Calculated properties

Q: What does r2SCAN give for the (101) surface of CaPtGe (space group Pnma)?
A: The surface energy γ is 0.79 J/m2.

Q: What does r²SCAN+rVV10 give for Ca2Sb2S5 (space group P2_1/c)?
A: The bulk modulus is 38 GPa.